Formula, Symmetry, Case, Theory, Result
SRO, C222₁, -, HSE, density of states within about 0.4 eV of the Fermi level 0.364 states/eV per atom
CuF₆Pt, R-3, "platinum-site vanadium, 1-in-4 replacement", WC, density of states within about 0.4 eV of the Fermi level 0.343 states/eV per atom; spin polarisation near the Fermi level -79.89 %; net spin moment of the cell 3 μB; largest spin moment on one atom 0.591 μB
TiVZn₆, P-6m2, "neutral zinc-site vacancy (v_Zn) (site 2 of 2), 24-atom host supercell", HSE, density of states within about 0.4 eV of the Fermi level 0.387 states/eV per atom; spin polarisation near the Fermi level 11.06 %; net spin moment of the cell 6.841 μB; largest spin moment on one atom 2.708 μB
NiSe2, I41/amd, -, HSE03, density of states within about 0.4 eV of the Fermi level 0.298 states/eV per atom